DFT results

Q: What does RPBE on r²SCAN geometries give for Bi diffusion via vacancies in RhAl (rhodium aluminide) (space group Pm-3m, no. 221) (on the Al sublattice, in a pair with one Al vacancy) (remark: not checked against measurements)?
A: The solute-vacancy binding energy (positive if they attract) is 0.76 eV.

Q: What does r²SCAN on HSE06 geometries give for the point defect Bi_Sn in rutile stannic oxide (charge 0, spin 1/2, about D2h symmetry, nucleus: Sn with 6 O at 2.06 to 2.07 Å, 5.73 Å from the atom with the most spin, mean of 8 alike) (remark: the isotropic part lacks core polarization)?
A: The isotropic ¹¹⁹Sn hyperfine coupling a is -69.8 MHz and the axial ¹¹⁹Sn hyperfine coupling b (A∥ = a + 2b) is -0.28 MHz.

Q: What does r²SCAN give for B at the Cu(111)/Ta2N(0001) coincidence interface (trigonal Ta2N, Ta-terminated) (one impurity atom per 0.72 nm², near-coincidence match of 13:9 surface cells, in-plane rotation 13.9°, misfit accommodated by straining Ta2N -1.2% and -1.2%) (remark: this method missed its lab check; an idealized interface, with no sites tried inside the Ta2N; the conductor would break within itself first)?
A: The Rice-Wang change in the work of separation per solute atom (negative if embrittling) (solute on the Ta2N fracture surface) is 0.15 eV and the change in the work of separation per area (solute on the Ta2N fracture surface) is 0.03 J/m².

Q: What does HSE06 give for the point defect Ir_Ga in gallium aluminum arsenide Ga7AlAs8 (space group F-43m, no. 216) (alloy with ordered site occupancy, 4a crystallographic site with 4 adjacent arsenic atoms, 2.46 Å away on average) (remark: spin-orbit coupling matters here, and is left out; less sure for a partly filled d or f shell)?
A: The transition level above valence band (+1/0) is 0.65 eV, the transition level below conduction band (+1/0) is 0.83 eV, the transition level above valence band (0/-1) is 0.95 eV and the transition level below conduction band (0/-1) is 0.53 eV.